First-principles data

Calculations on GaIn5P5As [P3m1] with GFN1-xTB (tight binding) yield a cell volume per atom of 25.9 A^3/atom.